Crystal & Symmetry & System & Functional & Result \\
\hline
cubic BaFeO3 & - & spins alternating (001) planes & DFT-PBEsol & electronic density of states near the Fermi level (within about 0.4 eV) 0.279 states/eV per atom; maximum local spin moment 2.856 Bohr magnetons; E − EFM (reference started ferromagnetic) 53.63 meV per Fe atom \\
TaNbN2 & P-6, No. 174 & - & PET-OMat-S (machine-learned potential) & G_Hill 169.6 GPa; Young's modulus (Voigt–Reuss–Hill average) 429.4 GPa; C11 503.2 GPa; C12 215.4 GPa; C13 173.1 GPa; C33 627.9 GPa \\